Simulation summary

Si(111) with an on-top H monolayer (one per top Si) plus an additional 5.2 HCl per nm², recoil ejection of SiCl3 from the surface, T = 0 K, supercell area 1.15 nm², one trajectory following a 6.102 eV outward normal recoil of the whole SiCl3 species, with its Si atom 1.72 Å deeper than the topmost atom and 1 Si–Si bond to the surface by r2SCAN molecular dynamics -> max. displacement in the slab as the SiCl3(SiH2) group gets clear 1.09 Å